DFT (r2SCAN) predicts that a (101)-oriented surface of FeB (iron monoboride) (I4_1/amd, tetragonal) (outermost layer Fe, subsurface B and Fe) has a surface relaxation Δz of the outer Fe atoms (relative to the slab center, outward positive) of -0.18 Å.
hybrid DFT (HSE06) gives a C–Cl defect pair (C_i–Cl_C) in 4H-carborundum (remark: Cl_C–C_i(+1) has rearranged away from the named sites) an association energy for Cl_C^+ + C_i^0 ⇌ (Cl_C-C_i)^+ (isolated defects minus complex) of 4.23 eV.
hybrid DFT (HSE06) predicts that a Zr–Be defect pair (Zr_Al–Be_Al) in wurtzite aluminium nitride has an association energy for Fermi level at the valence band maximum (isolated defects minus complex) of 0.20 eV, an association energy for Fermi level in the middle of the gap (isolated defects minus complex) of 0.76 eV, an association energy for Fermi level at the conduction band minimum (isolated defects minus complex) of -0.02 eV and an association energy for neutral defects (isolated defects minus complex) of 4.34 eV.
PBE0 predicts that a Hf–C defect pair (Hf_In–C_O) in cubic indium sesquioxide (remark: C_O–Hf_In(+7) may not be converged; the host may rearrange around C_O–Hf_In(+5); C_O–Hf_In(+5) may not be converged) has a trap level Et − Ev (7+/5+) of 1.38 eV.
r2SCAN with HSE06 band edges predicts that F substituting for O in columbite-type magnesium metavanadate (Wyckoff position 8d at (0.1, 0.4, 0.05)) (remark: further charges may be stable) has an unpaired electron number in the q = +1 state of 0.00 and an unpaired electron number in the q = 0 state of 1.
hybrid DFT (HSE06) predicts that the ZnSrBaAs2 (010) surface (Cmc2_1, orthorhombic) (outermost layer Ba, subsurface As, from the bulk band edges) has an E_vac − E_VBM of 2.7 eV.
r2SCAN+rVV10 predicts that CuNb2S4 (P3m1) has a computed Eg (1L) of 0.00 eV.
DFT (r2SCAN) gives a configurationally random alloy of In0.867Sc0.133N (P6_3mc, hexagonal) a formation energy per atom of -0.3 eV/atom.
DFT (r2SCAN) predicts that the Sn3Pt4MgSr2 (100) surface (P-4m2, tetragonal) (outermost layer SrMgPt2Sn, subsurface SrPt2Sn2) has a work function Φ of 3.5 eV.
DFT (r2SCAN) gives the Y4GeS3 (101) surface (I4/mmm, tetragonal) (outermost layer YS, subsurface YS and YGe) a work function Φ of 2.1 eV.
r2SCAN+rVV10 predicts that the BiRbSiS4 (10-2) surface (P2_1/c, monoclinic) (outermost layer Bi, subsurface 2 S) has a computed band gap energy at the crystal face of 2.27 eV.
DD-RSH-CAM predicts that P substituting for Si in BaSiN2 (Cmce, orthorhombic) has a trap level Et − Ev (+/−) of 3.83 eV and a trap depth Ec − Et (+/−) of 0.97 eV.
DFT (r2SCAN) predicts that a (100)-oriented surface of YAl2 (yttrium dialuminide) (Fd-3m, cubic) (outermost layer a half-occupied layer of Al, subsurface Y) has a work function Φ of 3.6 eV.
r2SCAN with HSE06 band edges predicts that an O antisite on the S site in Ti2Tb2O5S2 (I4/mmm, tetragonal) (optimal growth conditions for forming the defect) has a formation energy for EF in the middle of the band gap of 0.88 eV.
hybrid DFT (HSE06) predicts that interstitial H next to interstitial O in zinc-blende SiGe (F-43m) (an ordered alloy) has a total magnetization for charge state q = +1 of 0 Bohr magnetons and a total magnetization for charge state q = -1 of 0 Bohr magnetons.
r2SCAN with HSE06 band edges predicts that F substituting for O in barium tetragermanate-type BaSi4O9 (P321, trigonal) (on the 6g position, fractional coordinates 0.26, 0.74, 0.68) has a luminescence band width at 300 K for capture of a hole by the defect with charge -1 of 0.81 eV.
r2SCAN with HSE06 band edges gives In substituting for Sn in Sn2BaO3 (C2/c, monoclinic) (optimal growth conditions for forming the defect) a formation energy for EF in the middle of the band gap of 0.45 eV.
hybrid DFT (HSE06) predicts that vanadium substituting for Cu in PdCuSbS3 (P2_12_12_1, orthorhombic) (remark: further charges may be stable) has a trap level Et − Ev (2+/+) of 0.52 eV and a trap depth Ec − Et (2+/+) of 0.83 eV.
r2SCAN with HSE06 band edges gives Ga substituting for Ti in TiAl4O8 (C2/m, monoclinic) (optimal growth conditions for forming the defect) (remark: further charges may be stable) a defect formation energy at the valence band maximum (q = +1) of 1.77 eV, a defect formation energy at the valence band maximum (q = 0) of 1.30 eV and a defect formation energy at the valence band maximum (q = -1) of 2.90 eV.
DFT (r2SCAN) gives the AlPtTb (101) surface (Pnma, orthorhombic) (outermost layer TbPt, subsurface Tb) a work function Φ of 3.1 eV.
r2SCAN+rVV10 gives a (110)-oriented surface of In2Te3 (indium sesquitelluride) (Imm2, orthorhombic) (outermost layer Te, subsurface In) a surface relaxation Δz of the outer Te atoms (relative to the slab center, outward positive) of 0.06 Å.
hybrid DFT (HSE06) predicts that Co substituting for Ca in walstromite (Ca2BaSi3O9) (Wyckoff site 2i, x = 0.27, y = 0.22, z = 0.49) has a trap level Et − Ev (+/0) of 1.19 eV, a trap depth Ec − Et (+/0) of 5.32 eV, a trap level Et − Ev (0/−) of 5.12 eV and a trap depth Ec − Et (0/−) of 1.40 eV.
DFT (r2SCAN) predicts that the Sn2Pr (001) surface (Cmmm, orthorhombic) (outermost layer 3 Sn, subsurface Pr2Sn) has a work function Φ of 4.7 eV.
r2SCAN+U predicts that Ni2Gd2O5 (P4/mmm, tetragonal) has a magnetization M of 0.0 μB per atom.
DFT (r2SCAN) predicts that the Al_Mo–Mo_Al double antisite in Al8Mo3 (C2/m, monoclinic) (charge: 0) has a defect formation energy E_form of a closely spaced antisite pair of 2.45 eV.
DFT (r2SCAN) gives a random alloy of TaTiGaC (P63/mmc) an atomic volume of 14 Å3/atom.
DFT (r2SCAN) predicts that the perovskite cupric selenite (110) surface (outermost layer O, subsurface Se, O, O and 2 Cu) has a surface energy per unit area of 0.5 J m-2.
r2SCAN+U gives the TiNi4GeO8 (100) surface (F-43m, cubic) (outermost layer a half-occupied layer of Ni2O4, subsurface Ti, from the bulk band edges) an E_vac − E_VBM of 7.4 eV.
DFT (r2SCAN) gives the Cr2NiAg2S6 (11-1) surface (C2/m, monoclinic) (outermost layer S, subsurface AgCr) a surface relaxation Δz of the outer S atoms (relative to the slab center, outward positive) of 0.05 Å.
r2SCAN with HSE06 band edges predicts that F substituting for O in Al2Ca3Si3O12 garnet has a trap level Et − Ev (+/−) of 5.61 eV and a trap depth Ec − Et (+/−) of 1.46 eV.
r2SCAN with HSE06 band edges predicts that Tm substituting for Ba in NASICON-type BaZr4P6O24 has a non-4f unpaired-electron count for net charge +1 of 0.00, a non-4f unpaired-electron count for net charge 0 of 1 and a non-4f unpaired-electron count for net charge -1 of 0.00.
r2SCAN with HSE06 band edges predicts that an Al antisite on the Li site in alpha-pentalithium aluminate (8c lattice site at (0.1, 0.14, 0.13) in reduced coordinates) (remark: further charges may be stable) has a trap level Et − Ev (2+/+) of 5.01 eV, a trap depth Ec − Et (2+/+) of 1.62 eV, a trap level Et − Ev (+/0) of 5.59 eV and a trap depth Ec − Et (+/0) of 1.03 eV.